Computed values

Task: estimate the r²SCAN result for the (10-11) face of rhombohedral CoNi4 (R-3m) (6.3-Å-thick slab).
Answer: work function 4.64 eV

Q: What does SOGGA give for In substituting for Cd in tetragonal CdBi2 (I4_122) (1/8 substitution) (remark: doubtful: it includes the strain energy of another functional's geometry)?
A: The substitutional energy is -0.07 eV.

Q: What does MGGAC give for a 2D sheet of monoclinic Hf2Pt2S3Se5 (Cm) (2-layer slab)?
A: The calculated smallest valence-to-conduction band gap at the same k-point is 1.202 eV.

Task: estimate the GGA-PBEsol result for the (10-11) face of rhombohedral Ir4Rh (R-3m) (9.3-Å-thick slab).
Answer: mean density of states in a window of roughly ±0.2 eV centred on EF 1.237 states/eV per atom